Computed values

## amorphous 3:2:1 indium-gallium-zinc oxide, O atom (bonded to 2 In and 1 Ga; 3.98 Å from the defect) at interstitial H (charge +1; as a hydroxyl; nearest metals Zn at 2.3 Å, Ga at 2.4 Å, In at 2.6 Å, Ga at 3.0 Å and In at 3.0 Å)
LAK on r²SCAN geometries results
remark: such values missed their lab check; a learned potential made the glass
C_Q(¹⁷O): 5.12 MHz

## amorphous In-Ga-Zn oxide (In:Ga:Zn = 4:1:1), O atom (bonded to 4 In; 2.82 Å from the defect) at an O vacancy holding one H (charge +1; as H on metal; the missing O was bonded to 2 In and 1 Ga; nearest metals Ga at 1.7 Å, In at 2.4 Å, In at 2.6 Å, In at 3.3 Å and In at 3.6 Å)
DFT-r2SCAN results
remark: such values missed their lab check; a learned potential made the glass
C_Q(¹⁷O): -2.28 MHz
asymmetry parameter η of the electric field gradient tensor: 0.72

## atomic Al adsorbed on Al/Sc-terminated Al3Sc(111) precovered with 15.3 Al per nm², 2.03 nm² cell
rev-vdW-DF2 results
remark: an adsorbed state may be short-lived
minimum Al-Al bond length between adsorbate and surface: 2.60 angstrom

## Ge(111), with one H on each top Ge atom, ordered monolayer of the alkyne C10H18 (Ge-H* + R-C≡CH → Ge-CH=CHR*, R = octyl), 3.61 molecules per nm², 1 per cell
rev-vdW-DF2 results
tail gauche bond count: 0 per cell
average number of bonds between adsorbate and surface, N$_b$: 1 per molecule
distance from the adsorbed molecule's C to the surface Ge it is bonded to: 1.96 angstrom

## ruthenium aluminide in Pm$\bar{3}$m, #221, Hf diffusing by the vacancy mechanism, starting from Hf on Ru's site and a vacancy of Ru, whose lowest pair has Hf moved to Al's site
optB86b-vdW on r²SCAN geometries results
remark: not checked against measurements; the host rearranges differently round the pair and the lone vacancy
binding energy of the solute–vacancy pair (positive values mean binding): 0.45 eV

## amorphous Si3N4 with 4.3 NH2 and 4.3 NH per nm², etch step (*N)2(*NH)Si(OH) + H2O(g) → (*N)2Si(OH)2···*NH2 (H2O adding across the Si-N back bond (to *NH)), at the Si that starts bonded to O at 1.64, N at 1.71, N at 1.79 and N at 1.86 Å, 1.16 nm² cell
HSE06-D3(BJ)//r²SCAN+rVV10 results
remark: one patch of a glass that a learned potential made; one site of one small amorphous model; other bonds change too; the surface is metastable, as it has a lower form
calculated band gap of the thin slab at the transition state, including surface states: 4.53 eV

## transition state in the aqueous cleavage of the Ge-Si bond of GeH2(SiH3)-SiH3 (a cluster model of SiGe) by HF, 2 further explicit waters, etchant at 1 mol/L, direct path with no adduct; at this point: Ge-F forms, Ge-Si breaks and 3 H transfers
ωB97M-V/SMD//B3LYP-D4 results
Wiberg bond order between the central Ge and the leaving Si: 0.25
central Ge atomic charge (IAO): 0.60 e
intrinsic atomic orbital (IAO) charge of the departing silicon: -0.10 e
Wiberg index for the partially formed Ge-F bond: 0.48

## single W adatom on a free-standing 2H WSe$_2$ monolayer with 2% in-plane biaxial compression
rev-vdW-DF2 results
remark: the same atoms are lower as another defect; not checked against measurements
E$_f$(q = 0), μ_W = μ(bcc W): 7.47 eV
E$_{form}$ of the neutral defect, W-rich: 7.47 eV
E$_{form}$ of the neutral defect, Se-rich: 8.91 eV